Calculated properties

formula & space group & theory & result \\
\hline
triclinic AsSe₅F & P1 & HSE06+D3(BJ) & V/N 24 Å3/atom \\
BaGaGeF & P4/nmm & revTPSS & N(E) within ~0.2 eV of E_F 0.096 states/eV per atom \\